| Crystal | Symmetry | Functional | Remark | Heat of formation [eV per atom] |
|---|---|---|---|---|
| PdHfAs | P-62m, hexagonal | PET-OMat-S (machine-learned potential) | - | -0.78 |
| Ta<sub>3</sub>BC<sub>3</sub> | Imm2, orthorhombic | r²SCAN+SOC | doubtful: it includes the strain energy of another functional's geometry | -0.20 |
| Ga6AsSb5 | Pmm2 | PBEsol | - | -0.14 |
| ZnPt<sub>4</sub>O<sub>8</sub> | R-3m, rhombohedral | WC | doubtful: it includes the strain energy of another functional's geometry | -0.52 |